{"formula": "amorphous InGaZnO4 (cooled at 3 K/ps)", "case": "O atom (bonded to 2 Ga and 1 Zn at 1.81 to 1.94 Å), defect-free, quenched sample 2", "xc": "r2SCAN with semicore states", "remark": "such values missed their lab check; a learned potential made the glass", "¹⁷O quadrupolar coupling constant C_Q [MHz]": 5.69}